Computed values

amorphous In-Ga-Zn oxide (In:Ga:Zn = 1:2:1), Zn atom (bonded to 4 O at 1.88 to 2.17 Å), defect-free, quenched sample 7 by HSE06 on r²SCAN geometries (remark: such values missed their lab check; a learned potential made the glass) → zinc-67 quadrupolar coupling C_Q -38.4 MHz
a-InZnO (In:Zn = 1:3), Zn atom (bonded to 4 O at 1.90 to 2.03 Å) (the highest in coupling of 4 such), pristine structure from quench run 5 by HSE06 on r²SCAN geometries (remark: such values missed their lab check; a learned potential made the glass) → zinc-67 quadrupolar coupling C_Q 34.0 MHz
amorphous multicomponent oxide with In, Ga and Zn cations in a mole ratio of 1:3:2, Zn atom (bonded to 4 O; 3.50 Å from the defect) (the higher in coupling of 2 such) at an O vacancy with one H 3.8 Å away (charge -1; as H on metal; the missing O was bonded to 3 Ga; the metals nearest to the vacant site are Ga at 1.4 Å, In at 2.1 Å, Zn at 2.4 Å, Ga at 3.3 Å and Ga at 3.4 Å) by HSE06 on r²SCAN geometries (remark: such values missed their lab check; a learned potential made the glass; metals trap two of the electrons, and in HSE06 such forms are almost never as stable as charge +1; the sign means little, as η is near 1) → zinc-67 quadrupolar coupling C_Q 30.2 MHz
amorphous Ga-Zn oxide (Ga:Zn = 1:2), Zn atom (bonded to 4 O at 1.91 to 2.16 Å), defect-free, quenched sample 4 by DFT-r2SCAN (remark: such values missed their lab check; a learned potential made the glass) → zinc-67 quadrupolar coupling C_Q -25.0 MHz, electric-field-gradient (EFG) asymmetry η 0.78
amorphous In-Ga-Zn oxide (In:Ga:Zn = 1:3:6), Zn atom (bonded to 4 O; to 5 O without the defect; 3.38 Å from the defect) at interstitial H (charge -1; as H on metal; nearest metals Zn at 1.7 Å, Zn at 1.7 Å, Ga at 2.9 Å, Zn at 3.1 Å and Ga at 3.4 Å) by HSE06 on r²SCAN geometries (remark: such values missed their lab check; a learned potential made the glass; usually not the lowest form at this charge) → zinc-67 quadrupolar coupling C_Q -14.3 MHz
a-GaZnO (Ga:Zn = 1:1), Zn atom (bonded to 4 O; 3.78 Å from the defect) at an O vacancy holding one H (charge +1; as H on metal; the missing O was bonded to 2 Ga and 1 Zn; nearest metals Ga at 1.8 Å, Zn at 2.0 Å, Ga at 3.1 Å, Ga at 3.5 Å and Zn at 3.6 Å) by DFT-r2SCAN (remark: such values missed their lab check; a learned potential made the glass) → zinc-67 quadrupolar coupling C_Q 17.6 MHz, electric-field-gradient (EFG) asymmetry η 0.73
amorphous multicomponent oxide with In, Ga and Zn cations in a mole ratio of 1:4:1, Zn atom (bonded to 4 O; 3.89 Å from the defect) at an O vacancy (charge +2; the missing O was bonded to 2 Ga and 1 Zn; nearest metals Ga at 2.3 Å, Zn at 2.4 Å, Ga at 2.6 Å, Ga at 3.5 Å and Ga at 3.6 Å) by DFT-r2SCAN (remark: such values missed their lab check; a learned potential made the glass) → zinc-67 quadrupolar coupling C_Q -28.8 MHz, electric-field-gradient (EFG) asymmetry η 0.56
amorphous multicomponent oxide with In, Ga and Zn cations in a mole ratio of 5:1:6, Zn atom (bonded to 5 O; 3.48 Å from the defect) at an O vacancy (charge +2; the missing O was bonded to 2 In and 2 Zn; nearest metals Zn at 2.1 Å, In at 2.2 Å, In at 2.3 Å, Zn at 2.4 Å and Zn at 3.2 Å) by DFT-r2SCAN (remark: such values missed their lab check; a learned potential made the glass) → zinc-67 quadrupolar coupling C_Q 10.9 MHz, electric-field-gradient (EFG) asymmetry η 0.24
amorphous In-Zn oxide (In:Zn = 1:5), Zn atom (bonded to 4 O; 3.56 Å from the defect) at an O vacancy (charge +2; the missing O was bonded to 4 Zn; nearest metals Zn at 2.2 Å, Zn at 2.2 Å, Zn at 2.3 Å, Zn at 2.6 Å and In at 2.9 Å) by HSE06 on r²SCAN geometries (remark: such values missed their lab check; a learned potential made the glass) → zinc-67 quadrupolar coupling C_Q -17.2 MHz
amorphous In-Ga-Zn oxide (In:Ga:Zn = 3:2:1), Zn atom (bonded to 5 O; 2.82 Å from the defect) at an O vacancy holding one H (charge +1; as H on metal; the missing O was bonded to 2 In, 1 Ga and 1 Zn; nearest metals In at 2.0 Å, In at 2.1 Å, Ga at 2.7 Å, Zn at 2.9 Å and Zn at 3.0 Å) by HSE06 on r²SCAN geometries (remark: such values missed their lab check; a learned potential made the glass) → zinc-67 quadrupolar coupling C_Q 29.1 MHz
amorphous Ga-Zn oxide (Ga:Zn = 1:5), Zn atom (bonded to 4 O; 3.88 Å from the defect) at interstitial H (charge -1; as H on metal; nearest metals Zn at 1.6 Å, Ga at 2.6 Å, Zn at 2.7 Å, Zn at 3.0 Å and Ga at 3.0 Å) by LAK on r²SCAN geometries (remark: such values missed their lab check; a learned potential made the glass; usually not the lowest form at this charge; includes a lasting rearrangement of the glass) → zinc-67 quadrupolar coupling C_Q 28.2 MHz
amorphous multicomponent oxide with In, Ga and Zn cations in a mole ratio of 1:1:4, Zn atom (bonded to 4 O at 1.91 to 2.14 Å), pristine structure from quench run 6 by DFT-r2SCAN (remark: such values missed their lab check; a learned potential made the glass) → zinc-67 quadrupolar coupling C_Q -21.7 MHz, electric-field-gradient (EFG) asymmetry η 0.72
a-InZnO (In:Zn = 1:1), Zn atom (bonded to 3 O; to 4 O without the defect; 1.70 Å from the defect) at an O vacancy (charge 0; the missing O was bonded to 2 In and 2 Zn; nearest metals Zn at 1.7 Å, In at 1.8 Å, In at 2.1 Å, Zn at 2.3 Å and Zn at 3.0 Å) by HSE06 on r²SCAN geometries (remark: such values missed their lab check; a learned potential made the glass; the sign means little, as η is near 1) → zinc-67 quadrupolar coupling C_Q -18.2 MHz
amorphous multicomponent oxide with In, Ga and Zn cations in a mole ratio of 5:1:3, Zn atom (bonded to 5 O; 3.99 Å from the defect) at an O vacancy holding one H (charge +1; as H on metal; the missing O was bonded to 2 In and 2 Zn; nearest metals Zn at 1.8 Å, In at 2.2 Å, In at 2.2 Å, Zn at 2.9 Å and Zn at 3.5 Å) by LAK on r²SCAN geometries (remark: such values missed their lab check; a learned potential made the glass) → zinc-67 quadrupolar coupling C_Q -15.9 MHz
a-InZnO (In:Zn = 1:2), Zn atom (bonded to 4 O; 3.53 Å from the defect) at interstitial H (charge -1; as H on metal; nearest metals Zn at 1.8 Å, In at 2.0 Å, Zn at 2.8 Å, Zn at 3.0 Å and In at 3.0 Å) by HSE06 on r²SCAN geometries (remark: such values missed their lab check; a learned potential made the glass; usually not the lowest form at this charge) → zinc-67 quadrupolar coupling C_Q -15.2 MHz
amorphous InGaZnO4 of low density (5.53 g/cm³), Zn atom (bonded to 4 O; 3.47 Å from the defect) at an O vacancy with one H 4.3 Å away (charge +1; as H on metal; the missing O was bonded to 3 Ga and 1 Zn; the metals nearest to the vacant site are Ga at 2.1 Å, Zn at 2.2 Å, Ga at 2.4 Å, Ga at 2.5 Å and Ga at 3.1 Å) by DFT-r2SCAN (remark: such values missed their lab check; a learned potential made the glass; the structure isn't a minimum in HSE06; the sign means little, as η is near 1) → zinc-67 quadrupolar coupling C_Q -18.6 MHz, electric-field-gradient (EFG) asymmetry η 0.94
amorphous In-Ga-Zn oxide (In:Ga:Zn = 4:1:1), Zn atom (neighbours O at 1.86, 1.91, 2.01 and 2.17 Å; nearest metal In at 3.10 Å; 3.87 Å from the defect) at interstitial H (charge +1; as a hydroxyl; nearest metals Ga at 2.7 Å, Ga at 2.7 Å, In at 2.8 Å, In at 2.8 Å and In at 3.0 Å) by DFT-r2SCAN (remark: such values missed their lab check; a learned potential made the glass) → zinc-67 quadrupolar coupling C_Q -26.5 MHz, electric-field-gradient (EFG) asymmetry η 0.74
a-GaZnO (Ga:Zn = 2:1), Zn atom (bonded to 4 O; 3.54 Å from the defect) at interstitial H (charge +1; as a hydroxyl; nearest metals Ga at 2.5 Å, Zn at 2.6 Å, Ga at 3.2 Å, Zn at 3.3 Å and Ga at 3.3 Å) by DFT-r2SCAN (remark: such values missed their lab check; a learned potential made the glass; includes a lasting rearrangement of the glass) → zinc-67 quadrupolar coupling C_Q 46.4 MHz, electric-field-gradient (EFG) asymmetry η 0.85
amorphous In-Ga-Zn oxide (In:Ga:Zn = 1:1:2), Zn atom (bonded to 4 O; to 3 O without the defect; 3.40 Å from the defect) at an O vacancy with one H 2.4 Å away (charge -1; as H on metal; the missing O was bonded to 1 In, 1 Ga and 2 Zn; the metals nearest to the vacant site are Zn at 1.5 Å, Zn at 1.6 Å, In at 2.0 Å, Ga at 3.0 Å and Ga at 3.6 Å) by DFT-r2SCAN (remark: such values missed their lab check; a learned potential made the glass; it may ionize in a larger cell; metals trap two of the electrons, and in HSE06 such forms are almost never as stable as charge +1; includes a lasting rearrangement of the glass) → zinc-67 quadrupolar coupling C_Q -23.5 MHz, electric-field-gradient (EFG) asymmetry η 0.56
amorphous In-Ga-Zn oxide (In:Ga:Zn = 3:1:1), Zn atom (neighbours O at 1.94, 2.00, 2.15 and 2.17 Å; H at 1.68 Å; nearest metal In at 2.88 Å; 1.45 Å from the defect) at an O vacancy holding one H (charge +1; as H on metal; the missing O was bonded to 2 In and 2 Zn; nearest metals Zn at 1.5 Å, In at 2.2 Å, In at 2.3 Å, Zn at 2.3 Å and Zn at 3.4 Å) by LAK on r²SCAN geometries (remark: such values missed their lab check; a learned potential made the glass) → zinc-67 quadrupolar coupling C_Q -13.0 MHz, electric-field-gradient (EFG) asymmetry η 0.71
a-InZnO (In:Zn = 2:1), Zn atom (bonded to 5 O at 1.96 to 2.33 Å), pristine structure from quench run 8 by HSE06 on r²SCAN geometries (remark: such values missed their lab check; a learned potential made the glass) → zinc-67 quadrupolar coupling C_Q -22.4 MHz